Crystal, Symmetry, System, Functional, Remark, Result
Sc4GaAl3N8, R3m, -, DFT-HSE06, -, calculated bandgap energy 1.3 eV
Sn2Ge3S2Se3, R3m, -2.25% uniaxial deformation along [0001], DFT-r2SCAN, -, mean lateral strain ε_lat 0.508 %
B3P2N, Cmcm, -, vdW-DF3-opt1, -, average volume per atom 13 Å^3/atom
Au5Zn, P2/m, -, DFT-HSE06, -, average volume per atom 17 Å^3/atom
La3TlC, Pm-3m, -, rev-vdW-DF2, -, average volume per atom 29 Å^3/atom
CaMg3C6, Pm, -, DFT-r2SCAN, -, static dielectric constant 11
L21 TaNi2Ga, -, -, HSE12s, -, density of states within about 0.2 eV of the Fermi energy 0.321 states/eV per atom; average v_F 5.618 10⁵ m/s
WIr2Cu, I4/mmm, -, PET-OMat-S (machine-learned potential), without LO-TO splitting, top zone-centre optical mode 208 cm-1
Sc6Ir3NiPd2, Cmmm, -, optB88-vdW, doubtful: it includes the strain energy of another functional's geometry, mixing enthalpy with respect to P4/mmm Sc2IrPd and P4/mmm Sc2IrNi 6.584 meV per atom
KCuCl2, R-3m, +2% (0001) biaxial strain, DFT-PBEsol, -, static dielectric constant 4
CdHgZnTe3, Imm2, -, TASK, -, calculated minimum vertical band gap 1.136 eV
BiCuO2, P63/mmc, -, GW (G₀W₀@r²SCAN), -, calculated bandgap energy 0.9 eV
Ta3ZrW2, P4/mmm, in the Ta3NbW2 lattice, DFT-HSE06, -, density of states within about 0.2 eV of the Fermi energy 0.773 states/eV per atom
In4NSb2As, Pm, -, GAM, -, average volume per atom 30 Å^3/atom
Hf3TiIn, Imm2, +1% uniaxial deformation along [100], TPSS, -, density of states within about 0.2 eV of the Fermi energy 1.092 states/eV per atom
Sr4PbTe5, I4/m, -, MACE-MPA-0 (machine-learned potential), -, G_VRH 21.85 GPa; polycrystalline Young's modulus (Hill) 54.45 GPa; C11 76.59 GPa; C12 18.94 GPa; C13 12.04 GPa; C33 82.47 GPa